DFT results

## Σ59 (7-13)[11-2] symmetric tilt grain boundary in rock-salt TiN
LAK + Landauer transport results
remark: the same calculation in r2SCAN missed its lab check on pure metals' clean boundaries
area-specific resistance: 1.38 fΩ m²
mean electron reflection probability: 62.8 %
conductance per area from the Landauer formula: 0.4553 ×10¹⁵ S/m²

## C54 TiSi₂(001)/TiSi₂(001) interface with 6.8 N atoms/nm², stack given bottom-up, no twist between close-packed rows, shortest axis a, longest axis c
r2SCAN + Landauer transport results
remark: this method missed its lab check on sharp joins of pure metals; an idealized interface
area-specific resistance: 3.06 fΩ m²
mean electron reflection probability: 62.0 %
conductance per area from the Landauer formula: 0.2027 ×10¹⁵ S/m²

## asymmetric 61.9° grain boundary (1 -5 5)/(-7 -1 1) (Σ17) in L12 Zr3Al
LAK + Landauer transport results
remark: the same calculation in r2SCAN missed its lab check on pure metals' clean boundaries; may depend on the cell's size; a form of nearly equal energy has another resistance
area-specific resistance: 3.17 fΩ m²
⟨R⟩ for electrons impinging from the (1 5̄ 5) grain: 62.1 %
⟨R⟩ for electrons impinging from the (7̄ 1̄ 1) grain: 62.5 %
conductance per area from the Landauer formula: 0.1965 ×10¹⁵ S/m²

## Ir/TiN/Ir via interface, fcc Ir(111) on both sides, with 7 atomic planes of Ti-terminated rock-salt TiN(111), films in order from the bottom, supercell of 16/13/16 surface cells, strained ≤ 0.5% to match, close-packed rows of each film at 14° then 14° to those of the film below, lower and upper leads as twin variants
PBEsol + Landauer transport results
remark: the same calculation in r2SCAN missed its lab check on sharp joins of pure metals; an idealized interface
area-specific resistance: 1.76 fΩ m²
mean electron reflection probability: 77.0 %
conductance per area from the Landauer formula: 0.4380 ×10¹⁵ S/m²

## Σ7 (21-30)[0001] symmetric tilt grain boundary in hcp Os
LAK + Landauer transport results
remark: the same calculation in r2SCAN missed its lab check
area-specific resistance: 1.67 fΩ m²
mean electron reflection probability: 65.1 %
conductance per area from the Landauer formula: 0.3906 ×10¹⁵ S/m²

## bcc Nb(110)/fcc Rh(111) interface, bottom-to-top order, 9:11 surface-cell match, maximum strain 0.3%, 5° twist between close-packed rows of successive crystals
PBEsol + Landauer transport results
remark: the same calculation in r2SCAN missed its lab check; an idealized interface
area-specific resistance: 0.729 fΩ m²
electron reflection coefficient R (mean), bottom Nb side incidence: 56.5 %
mean electron reflectivity seen from the upper Rh: 62.7 %
conductance per area from the Landauer formula: 0.8178 ×10¹⁵ S/m²

## (111)-oriented Al₃Sc–C–Al₃Sc sandwich with AuCu3-type leads and 11.5 interlayer atoms per nm², bottom-up layer sequence, 0° between close-packed rows, leads aligned with one another
r2SCAN + Landauer transport results
remark: this method missed its lab check on sharp joins of pure metals; an idealized interface
area-specific resistance: 2.96 fΩ m²
mean electron reflection probability: 61.5 %
conductance per area from the Landauer formula: 0.2079 ×10¹⁵ S/m²

## asymmetric 35.4° grain boundary (1 -4 1)/(-11 -4 5) (Σ27) in fcc Au
r2SCAN + Landauer transport results
remark: this method missed its lab check; a form of nearly equal energy has another resistance
area-specific resistance: 0.223 fΩ m²
⟨R⟩ for electrons impinging from the (1 4̄ 1) grain: 16.7 %
⟨R⟩ for electrons impinging from the (1̄1 4̄ 5) grain: 16.1 %
conductance per area from the Landauer formula: 0.7350 ×10¹⁵ S/m²

## Σ83 (735)[11-2] symmetric tilt grain boundary in fcc Cu
LAK + Landauer transport results
remark: the same calculation in r2SCAN missed its lab check
area-specific resistance: 0.202 fΩ m²
mean electron reflection probability: 18.7 %
conductance per area from the Landauer formula: 0.9224 ×10¹⁵ S/m²

## the Σ3 (112)[1-10] symmetric tilt grain boundary (coherent twin) in bcc W
PBEsol+SOC + Landauer transport results
remark: the same calculation in r2SCAN missed its lab check
area-specific resistance: 1.19 fΩ m²
mean electron reflection probability: 48.2 %
conductance per area from the Landauer formula: 0.4048 ×10¹⁵ S/m²

## asymmetric 12.7° tilt grain boundary about [110], (-6 6 7)/(-7 7 5) in bcc Mo
r2SCAN + Landauer transport results
remark: this method missed its lab check
area-specific resistance: 0.511 fΩ m²
⟨R⟩ for electrons impinging from the (6̄ 6 7) grain: 37.9 %
⟨R⟩ for electrons impinging from the (7̄ 7 5) grain: 38.5 %
conductance per area from the Landauer formula: 0.7475 ×10¹⁵ S/m²

## planar fault with fault vector ≈ [0.28 -0.32 0.39] obtained by relaxing the 1/2[1 1̄ 1](2 3 1) APB in CsCl-type IrAl
PBEsol + Landauer transport results
remark: the same calculation in r2SCAN missed its lab check on pure metals' clean boundaries; it slid to another displacement vector as it relaxed
area-specific resistance: 4.95 fΩ m²
mean electron reflection probability: 61.9 %
conductance per area from the Landauer formula: 0.1250 ×10¹⁵ S/m²